At the r2SCAN, from the Fermi surface level, Zr₂CuAl₅ (I4/mmm) shows a direction-averaged plasma frequency of 4.44 eV.